DFT results

When a Ga atom (bonded to 4 N at 1.94 to 1.96 Å; 1.9 Å from the defect's centre; 1.6 Å into the Al0.25Ga0.75N from the interface at the N face (000-1) of Al0.25Ga0.75N) at an N dangling bond (backed by three Ga) (charge 0; spin moment 1 μB; 1.2 Å into the Al0.25Ga0.75N from the interface at the N face (000-1) of Al0.25Ga0.75N) in a stack of Al2O3 on Al0.25Ga0.75N(0001) is calculated with DFT-HSE06 (remark: one small model of the interface; the glass has partly ordered), the net charge on Ga from ground-state IAO population analysis is 0.86 e. We ran DFT-HSE06 on a Ga atom (bonded to 1 H at 1.58 Å and 3 O at 1.88 to 1.93 Å; bonded to the added H; 0.2 Å into the β-Ga2O3 from the interface) at interstitial H (charge -1; 1.1 Å into the amorphous Al2O3 from the interface) in a stack of amorphous Al2O3 film on a β-Ga2O3(-201) substrate (remark: one small model of the interface; the glass has partly ordered) and found that its net charge on Ga from ground-state IAO population analysis is 0.95 e.